B16 Os6 Ti1 V1 in P-6m2 | r²SCAN | electrical resistivity at 300 K: 14 micro-ohm cm
Ge1 K2 Pt2 in Immm | r²SCAN | electrical resistivity at 300 K: 25 micro-ohm cm